Computed values

Crystal	Symmetry	Method	Result
CaMg4In5	P4/mmm	DFT-r2SCAN	unscreened Drude plasma energy 7.41 eV; minimum principal-axis bare plasma energy ħω_p,min 5.19 eV; lowest plasmon energy 11.42 eV; Q_LSP (−ε′/ε″) at 633 nm 1.0; solar absorptance αs (opaque) 18 %; T_vis of a 10 nm film 22 %
Ta3Nb2Mo	P2_1/m	DFT-r2SCAN	unscreened Drude plasma energy 5.01 eV; minimum principal-axis bare plasma energy ħω_p,min 4.82 eV; lowest plasmon energy 14.34 eV; Q_LSP (−ε′/ε″) at 633 nm 0.15; solar absorptance αs (opaque) 33 %; T_vis of a 10 nm film 24 %
Ba2PdGa10	I4/mmm	DFT-r2SCAN	interband imaginary permittivity ε″ at 3 eV 18; interband imaginary permittivity ε″ at 5 eV 5.8
DyCuSi	P6_3/mmc	DFT-r2SCAN	absorption cross section per particle volume (C_abs/V) for a small sphere immersed in water, 400 to 700 nm 23 μm²/μm³; absorption cross section per particle volume (C_abs/V) for a small sphere immersed in water, 700 to 1350 nm 4.5 μm²/μm³